{"formula": "gaseous Sn(vinyl)4⁻", "case": "doublet, anion of: tetravinyltin", "xc": "ωB97X-D3(BJ)", "remark": "the ion is at best metastable", "net atomic charge of tin in the Hirshfeld scheme [e]": 0.30, "least positive Hirshfeld charge on one vinyl ligand [e]": -0.36, "most positive Hirshfeld charge on one vinyl ligand [e]": -0.29, "Hirshfeld ρ_s(Sn)": 0.46, "lowest Hirshfeld spin population on one vinyl ligand": 0.02, "highest Hirshfeld spin population on one vinyl ligand": 0.25}
{"formula": "gaseous SnF3⁻", "case": "singlet, anion of: tin trifluoride", "xc": "ωB97X-D3(BJ)", "net atomic charge of tin in the Hirshfeld scheme [e]": 0.21, "partial charge per F atom (Hirshfeld) [e]": -0.40}
{"formula": "gaseous SnH(NH2)2", "case": "name: diamidohydridotin", "xc": "ωB97X-D3(BJ)", "net atomic charge of tin in the Hirshfeld scheme [e]": 0.40, "Hirshfeld atomic charge of the terminal H on the Sn centre [e]": -0.09, "q_min (Hirshfeld, one amido ligand) [e]": -0.16, "most positive Hirshfeld fragment charge of an amido ligand [e]": -0.15, "Hirshfeld ρ_s(Sn)": 0.60, "Hirshfeld spin on the terminal H bound directly to the central Sn": 0.11}
{"formula": "gaseous SnMe2(OMe)2", "case": "name: dimethoxodimethyltin", "xc": "ωB97X-D3(BJ)", "net atomic charge of tin in the Hirshfeld scheme [e]": 0.66, "q_Hirshfeld per Me ligand [e]": -0.07, "Hirshfeld charge per OMe ligand [e]": -0.26}
{"formula": "gaseous Sn(OH)(Me-amd)⁺", "case": "doublet, cation of: (N,N'-dimethylacetamidinato)(hydroxo)tin", "xc": "ωB97X-D3(BJ)", "net atomic charge of tin in the Hirshfeld scheme [e]": 0.58, "Hirshfeld charge of the hydroxo ligand [e]": -0.23, "Hirshfeld charge on the N,N'-dimethylacetamidinato ligand [e]": 0.64, "Hirshfeld ρ_s(Sn)": 0.00, "Hirshfeld spin population of the OH ligand": 0.01, "Hirshfeld spin population on the N,N'-dimethylacetamidinato ligand": 0.98}
{"formula": "gaseous SnF4(PH3)⁺", "case": "doublet, in loosely held pieces, cation of: tetrafluoro(phosphine)tin", "xc": "ωB97X-D3(BJ)", "net atomic charge of tin in the Hirshfeld scheme [e]": 1.04, "lowest F Hirshfeld atomic charge [e]": -0.22, "highest Hirshfeld charge on any F atom [e]": -0.21, "Hirshfeld ρ_s(Sn)": 0.01, "lowest spin population on an individual fluorine atom from Hirshfeld analysis": 0.00, "highest F Hirshfeld spin population": 0.06}
{"formula": "gaseous SnMe3Cl", "case": "name: chlorotrimethyltin", "xc": "ωB97X-D3(BJ)", "net atomic charge of tin in the Hirshfeld scheme [e]": 0.54, "q_Hirshfeld per Me ligand [e]": -0.09, "net atomic charge of chlorine in the Hirshfeld scheme [e]": -0.27}
{"formula": "gaseous SnCl(NH2)", "case": "name: amidochlorotin", "xc": "ωB97X-D3(BJ)", "net atomic charge of tin in the Hirshfeld scheme [e]": 0.43, "net atomic charge of chlorine in the Hirshfeld scheme [e]": -0.28, "amido ligand charge (Hirshfeld) [e]": -0.15}
{"formula": "gaseous Sn(allyl)2⁺", "case": "doublet, rearranged, cation of: bis(allyl)tin", "xc": "ωB97X-D3(BJ)", "net atomic charge of tin in the Hirshfeld scheme [e]": 0.51, "Hirshfeld ρ_s(Sn)": 0.16}
{"formula": "gaseous SnH2Ph⁻", "case": "singlet, anion of: dihydrido(phenyl)tin", "xc": "ωB97X-D3(BJ)", "net atomic charge of tin in the Hirshfeld scheme [e]": -0.20, "q_Hirshfeld of each terminal H on the central Sn [e]": -0.18, "Hirshfeld charge on the phenyl ligand [e]": -0.44}
{"formula": "gaseous Sn(iPr)(NMe2)2⁻", "case": "singlet, anion of: bis(dimethylamido)(isopropyl)tin", "xc": "ωB97X-D3(BJ)", "net atomic charge of tin in the Hirshfeld scheme [e]": 0.14, "iPr group charge (Hirshfeld) [e]": -0.33, "lowest Hirshfeld charge on a single dimethylamido ligand [e]": -0.41, "max. Hirshfeld charge per NMe₂ ligand [e]": -0.40}
{"formula": "gaseous SnH2Ph⁺", "case": "singlet, cation of: dihydrido(phenyl)tin", "xc": "ωB97X-D3(BJ)", "net atomic charge of tin in the Hirshfeld scheme [e]": 0.82, "q_Hirshfeld of each terminal H on the central Sn [e]": -0.01, "Hirshfeld charge on the phenyl ligand [e]": 0.21}